Calculated properties

As2 La1 Pd2 [I4/mmm], r2SCAN structure by r2SCAN with spin–orbit coupling -> ballistic-limit conductance per cross-sectional area, current crossing the (001) plane 0.441 ×10¹⁵ S/m², ballistic-limit conductance per cross-sectional area, current crossing the (100) plane 0.350 ×10¹⁵ S/m², ballistic-limit conductance per cross-sectional area, current crossing the (110) plane 0.362 ×10¹⁵ S/m², ballistic-limit conductance per cross-sectional area, current crossing the (101) plane 0.372 ×10¹⁵ S/m², ballistic-limit conductance per cross-sectional area, current crossing the (111) plane 0.373 ×10¹⁵ S/m²